RuRh5 in No. 123 | r²SCAN | interband ε2 (0.5 eV): 182 | interband ε2 (0.75 eV): 95 | interband ε2 (1 eV): 66 | interband ε2 (1.25 eV): 57 | interband ε2 (1.5 eV): 51 | interband ε2 (2 eV): 33
YZr2Cu in No. 99 | r²SCAN | interband ε2 (0.5 eV): 62 | interband ε2 (0.75 eV): 60 | interband ε2 (1 eV): 51 | interband ε2 (1.25 eV): 43 | interband ε2 (1.5 eV): 29 | interband ε2 (2 eV): 19
Ca3AuGa3 in No. 12 | r²SCAN | interband ε2 (3 eV): 6.9 | interband ε2 (5 eV): 5.9
TaNiP in No. 11 | r²SCAN | interband ε2 (0.5 eV): 72 | interband ε2 (0.75 eV): 49 | interband ε2 (1 eV): 37 | interband ε2 (1.25 eV): 27 | interband ε2 (1.5 eV): 23 | interband ε2 (2 eV): 18
BaPd4Si2 in No. 136 | r²SCAN | interband ε2 (3 eV): 8.6 | interband ε2 (5 eV): 6.0
ZnGa5O8 in No. 216 | r²SCAN | interband ε2 (0.5 eV): 0.00 | interband ε2 (0.75 eV): 0.00 | interband ε2 (1 eV): 3.5 | interband ε2 (1.25 eV): 2.9 | interband ε2 (1.5 eV): 2.4 | interband ε2 (2 eV): 0.65
HoAuGe in P63mc | r²SCAN | interband ε2 (3 eV): 13 | interband ε2 (5 eV): 9.9
Y2Sn3 in P4/m | r²SCAN | interband ε2 (0.5 eV): 75 | interband ε2 (0.75 eV): 43 | interband ε2 (1 eV): 40 | interband ε2 (1.25 eV): 39 | interband ε2 (1.5 eV): 34 | interband ε2 (2 eV): 24
NbRh2Au in No. 59 | r²SCAN | interband ε2 (3 eV): 30 | interband ε2 (5 eV): 8.7
La2MgPt2 in No. 127 | r²SCAN | interband ε2 (3 eV): 13 | interband ε2 (5 eV): 7.7
Co2Ni9Zn in No. 123 | r²SCAN | interband ε2 (3 eV): 12 | interband ε2 (5 eV): 4.5
MgRh5Zn6 in No. 71 | r²SCAN | interband ε2 (3 eV): 9.5 | interband ε2 (5 eV): 8.8
SrIn4Sn in No. 191 | r²SCAN | interband ε2 (0.5 eV): 111 | interband ε2 (0.75 eV): 83 | interband ε2 (1 eV): 70 | interband ε2 (1.25 eV): 51 | interband ε2 (1.5 eV): 38 | interband ε2 (2 eV): 24
Sc3HfCu2 in No. 99 | r²SCAN | interband ε2 (0.5 eV): 68 | interband ε2 (0.75 eV): 46 | interband ε2 (1 eV): 37 | interband ε2 (1.25 eV): 23 | interband ε2 (1.5 eV): 17 | interband ε2 (2 eV): 16
Ni3Te2 in No. 72 | r²SCAN | interband ε2 (3 eV): 10 | interband ε2 (5 eV): 7.8
Y2Rh2Zn in No. 71 | r²SCAN | interband ε2 (0.5 eV): 33 | interband ε2 (0.75 eV): 39 | interband ε2 (1 eV): 38 | interband ε2 (1.25 eV): 19 | interband ε2 (1.5 eV): 15 | interband ε2 (2 eV): 14
YPtP in No. 194 | r²SCAN | interband ε2 (3 eV): 8.4 | interband ε2 (5 eV): 9.3
NbV3Ga2C2 in No. 156 | r²SCAN | interband ε2 (3 eV): 18 | interband ε2 (5 eV): 15
Y2Pd2In in C2/c | r²SCAN | interband ε2 (0.5 eV): 73 | interband ε2 (0.75 eV): 51 | interband ε2 (1 eV): 38 | interband ε2 (1.25 eV): 31 | interband ε2 (1.5 eV): 24 | interband ε2 (2 eV): 13
Pd3Bi4 in No. 12 | r²SCAN | interband ε2 (3 eV): 11 | interband ε2 (5 eV): 6.7
Ag4GaAl7 in P-3m1 | r²SCAN | interband ε2 (3 eV): 14 | interband ε2 (5 eV): 2.5
Ba2Rh5Sn4 in No. 69 | r²SCAN | interband ε2 (3 eV): 8.4 | interband ε2 (5 eV): 6.1
La5As4Se in No. 12 | r2SCAN+rVV10 | interband ε2 (0.5 eV): 0.19 | interband ε2 (0.75 eV): 0.08 | interband ε2 (1 eV): 0.07 | interband ε2 (1.25 eV): 0.19 | interband ε2 (1.5 eV): 1.9 | interband ε2 (2 eV): 7.2
La4P3Te in No. 194 | r2SCAN+rVV10 | interband ε2 (3 eV): 7.4 | interband ε2 (5 eV): 7.3